{"formula": "hexagonal elemental rhodium", "sg": "P6_3/mmc, no. 194", "case": "-2% (0001) biaxial strain", "xc": "r2SCAN+SOC", "remark": "doubtful", "average band velocity magnitude at EF [10⁵ m/s]": 4.458}
{"formula": "tetragonal CuAg", "sg": "P4/nmm, no. 129", "xc": "LDA", "remark": "doubtful", "average band velocity magnitude at EF [10⁵ m/s]": 11.37}
{"formula": "orthorhombic Ag3In", "sg": "Pmm2, no. 25", "xc": "MS-B86bl", "remark": "doubtful: the cells may differ in a second way, such as a distortion that only some of them made, so their differences needn't come from the stated change", "average band velocity magnitude at EF [10⁵ m/s]": 10.91}
{"formula": "orthorhombic Ru3Ir", "sg": "Pmm2, no. 25", "xc": "HSE06", "remark": "doubtful", "average band velocity magnitude at EF [10⁵ m/s]": 6.475}
{"formula": "Zn2Si", "sg": "Immm", "xc": "PBEsol", "remark": "doubtful: two programs disagree under PBEsol", "average band velocity magnitude at EF [10⁵ m/s]": 12.65, "Poisson's ratio (Hill)": 0.414, "longitudinal wave speed cL in a polycrystal [km/s]": 4.083}
{"formula": "TaHfMoRh", "sg": "P4mm", "xc": "HSE06", "remark": "doubtful", "average band velocity magnitude at EF [10⁵ m/s]": 3.650}
{"formula": "cubic RuAu3", "sg": "Pm-3m, no. 221", "xc": "PBEsol+SOC", "average band velocity magnitude at EF [10⁵ m/s]": 2.329}
{"formula": "tetragonal Nb2PtPd", "sg": "P4/mmm, no. 123", "xc": "optB88-vdW", "remark": "doubtful", "average band velocity magnitude at EF [10⁵ m/s]": 4.892}
{"formula": "monoclinic Al2In", "sg": "C2/m, no. 12", "xc": "PBEsol", "remark": "doubtful", "average band velocity magnitude at EF [10⁵ m/s]": 13.59}
{"formula": "Lu2PdAg", "sg": "P4/mmm", "xc": "rev-vdW-DF2", "remark": "doubtful", "average band velocity magnitude at EF [10⁵ m/s]": 5.538}
{"formula": "cubic Ti2WPt", "sg": "Fm-3m, no. 225", "case": "same cell size and shape as Ti2WCu", "xc": "r2SCAN", "remark": "doubtful", "average band velocity magnitude at EF [10⁵ m/s]": 3.616}
{"formula": "cubic PdCd", "sg": "Pm-3m, no. 221", "case": "same cell size and shape as PdIn", "xc": "HSE06", "remark": "doubtful", "average band velocity magnitude at EF [10⁵ m/s]": 8.738}